Simulation summary

[DFT (PBE)] trigonal SnSi₅Ge₆ (space group P3m1): E_form = 0.06 eV/atom
[vdW-DF2] tetragonal NbMoV₈Si₆ (space group I4̄2m): E_form = -0.28 eV/atom